Computed values

Ba3SiI2 (No. 70) | SOGGA | computed band gap 0.18 eV
ordered In0.875Ga0.125Se (No. 8), 2D form, 2 layers thick | HSE06+D3(BJ) | computed band gap 1.85 eV